Calculated properties

orthorhombic CuNa₂As (Cmcm, #63)
functional: DFT-r2SCAN
maximum polar LO phonon wavenumber: 306 cm-1